| formula | space group | method | result |
|---|---|---|---|
| CaPI | P2₁/m | rev-vdW-DF2 | formation enthalpy -1.21 eV per atom |
| Hf₂Zn | I4/mmm | DFT (r2SCAN) | mean atomic volume 19.5 Å³/atom |
| La2Rh2Cd | P4/mbm | r2SCAN+rVV10 | mean atomic volume 22.9 Å³/atom |
| YAgS₂ | I4₁/amd | hybrid DFT (HSE06) | mean atomic volume 22.2 Å³/atom |